First-principles data

rhombohedral F6NaRh (space group R-3) by WC -> magnetic moment 0.25 μB/atom